BaInTaO5 (space group C2/c), (110) surface, 11.0 Å film by HSE06 => electron affinity 2.03 eV
ordered Mg<sub>2</sub>Si<sub>0.25</sub>Sn<sub>0.75</sub>, (111)-oriented slab, around 12 Å in thickness by HSE06 => electron affinity 2.85 eV
SbSeCl (space group P3m1), sheet, 3 layers by HSE06+D3(BJ) (remark: doubtful) => electron affinity 4.27 eV
orthorhombic AISe, (100) facet, thickness t = 7.3 Å by r2SCAN+rVV10 => electron affinity 4.48 eV
Rb<sub>2</sub>K<sub>2</sub>CdP<sub>2</sub> (rubidium potassium cadmium phosphide) (space group No. 166), (11-20) facet, thickness t = 11.6 Å by r2SCAN => electron affinity 1.81 eV
FrZnAs (space group P-6m2), (11-20) surface, 6.4 Å film by r2SCAN+SOC => electron affinity 2.26 eV
Al<sub>5</sub>NP<sub>3</sub>As (space group No. 44), (100) facet, thickness t = 3.8 Å by rMS-RPBEl => electron affinity 3.75 eV
Bi<sub>2</sub>Te<sub>3</sub> (dibismuth tritelluride), neutral tellurium monovacancy (site 3 of 3) in a sheet, supercell of 30 atoms by PBEsol => electron affinity 4.13 eV